First-principles data

Er₃Ni₂Sb₃O₁₄ [C2, #5] by r2SCAN+U => formation energy -2.46 eV per atom